Calculated properties

Q: What does r2SCAN-D4//ωB97X-D3(BJ) give for the gas-phase reaction e + VCl3I → VCl3 + I⁺ + 2e (remark: not checked against measurements; includes a large, rough spin-orbit shift)?
A: The thermodynamic energy threshold E_thr at 0 K is 12.50 eV.

Task: estimate the r2SCAN+rVV10+SOC result for in-layer S_int in 2H-WS2 (free-standing monolayer, ε_xx = ε_yy = −2%) (remark: the same atoms are lower as another defect; such values missed their lab check).
Answer: (0/-) charge transition level above the VBM 1.68 eV, (0/-) charge transition level below the CBM 0.09 eV and vacuum-aligned ε(0/-1) -3.98 eV